compound  system  method  remark  only stable charge state within the gap of amorphous InGa3Zn2O8 [e]
substitutional hafnium (Hf_Ga) near the interface in an amorphous HfO2-on-InGa3Zn2O8 stack, both layers amorphous  1.3 Å deep in the a-InGa3Zn2O8 layer measured from interface 1, bonded to 5 O  DFT-HSE06  one site in one model; shallow levels aren't counted; includes a wider rearrangement of the stack  1
substitutional hafnium (Hf_Ga) near the interface in an amorphous Al2O3-on-InGa3Zn2O8 stack, both layers amorphous  0.2 Å deep in the a-InGa3Zn2O8 layer measured from interface 1, bonded to 4 O  TASK  one site in one model; shallow levels aren't counted  1